the gas-phase reaction SiCpCl3 → SiCl3 + Cp by CCSD(T)//PBE0-D3(BJ) (remark: not checked against measurements) -> bond dissociation enthalpy at 298 K 321.0 kJ/mol
H⁺ release from [Fe(NH3)3(H2O)3]³⁺ to form [Fe(NH3)3(OH)(H2O)2]²⁺ in aqueous solution by LC-ωPBE-D3(BJ)/SMD//B3LYP-D4 with no outer waters and a literature proton hydration energy (remark: the same calculation in ωB97M-V/SMD missed its lab check; the method's mean absolute error on like measurements is 4.1 log units) -> pKa at 25 °C -2.6
zinc-blende GaAs, point defect Sn_Ga, lowest-energy configuration for each charge state by DD-r2SCAN -> relaxation volume (charge +1, Fermi level at the valence band top) 12.2 Å³, relaxation volume (charge +1, Fermi level at the conduction band bottom) 30.5 Å³, slope of the formation energy with tensile biaxial strain in the (001) plane (charge +1, Fermi level at the valence band top) -66 meV/%, slope of the formation energy with tensile strain under uniaxial stress along [110] (charge +1, Fermi level at the valence band top) -32 meV/%
gaseous AlCl2(AsH3), name: (arsine)dichloroaluminium by PBE0-D3(BJ)//ωB97X-D3(BJ) (remark: not checked against measurements) -> vertical ionization energy 7.52 eV, adiabatic ionization energy 6.41 eV, vertical electron affinity 1.11 eV, adiabatic electron affinity (the anion is in loosely held pieces) 1.89 eV, anion vertical detachment energy (the anion is in loosely held pieces) 2.77 eV
bare Cu(111) slab, reaction C6H6 → C6H5* + H* (by C-H scission), surface cell area 0.88 nm² by r2SCAN+rVV10 (remark: not checked against measurements) -> reaction energy (from the separated reactants to the adsorbed products) 0.00 eV
wurtzite GaN (space group P63mc), vacancy of Ga, charge 0, spin 3/2, about C3v symmetry, nucleus: Ga with 4 N at 1.92 to 1.96 Å, 1.92 Å from the atom with the most spin, mean of 6 alike by r2SCAN on HSE06 geometries -> quadrupole coupling eQVzz/h of ⁶⁹Ga 8.29 MHz, net spin on the atom (in its Voronoi cell) -0.005 electrons
non-crystalline HfAl2O5, reaction Hf-O + HF → Hf-F + H-O of one molecule with one Hf-O bond, single representative site, r(Hf–O) = 2.23 Å, 5 O on the attacked Hf, 1 Al + 2 Hf on the leaving O, angles to the bond 100°/140° by PBE0-D3(BJ) on r2SCAN+rVV10 geometries (remark: a learned potential made the glass; the molecule falls apart with no barrier) -> calculated gap of the cell at Γ (in the product) 6.54 eV
Cl at the (10-11)[1-210] symmetric tilt boundary in hexagonal close-packed Ru, on Ru sites, solute coverage 2.53 atoms/nm² by LAK + Landauer transport (remark: the same calculation in r2SCAN missed its lab check on pure metals' clean boundaries; may not be converged) -> specific resistance added to the clean boundary's 0.281 fΩ m², specific resistance 0.569 fΩ m², mean electron reflection probability 48.1 %, Landauer conductance per area 0.8455 ×10¹⁵ S/m²